Compound	Symmetry	Method	Maximum phonon frequency [cm⁻¹]	Mean phonon frequency [cm⁻¹]	Debye temperature from the mean phonon frequency [K]	Largest frequency gap in the phonon band structure [cm⁻¹]	Zero-point energy (ZPE) [meV per atom]	Constant-volume specific heat (Cv, 298 K) [J g⁻¹ K⁻¹]
tristrontium tungstate (Sr$_{3}$WO$_{6}$)	P2$_{1}$/c, #14	r2SCAN	800	301	576	89	55.9	0.374